First-principles data

formula	symmetry	theory	shear modulus of elasticity [GPa]	E-modulus [GPa]
Sr2LaSc4Sb4S3	I4/mmm	r2SCAN	39	98
Tl2Pb2S3	R-3m	r2SCAN+rVV10	20	50
Zn3Al5Re4O11N5	R3m	r2SCAN	112	289
Hf3CoCu3Si2	P-62m	r2SCAN+rVV10	85	216